DFT results

r²SCAN+rVV10 gives a surface O atom (bonded to 2 Al, and to Si of the adsorbate; 0.2 Å above the adsorbate-free surface's top heavy atom) beside reacted SiH4 (split into SiH3 (on Al and O) and H (on Al)) on bare alpha-Al₂O₃ (0001) (0.73 nm⁻² coverage) (remark: other products may be lower) a shortest O-Al bond distance of 1.87 Å, a longest O-Al bond distance of 1.94 Å and a surface–adsorbate O–Si bond length of 1.70 Å.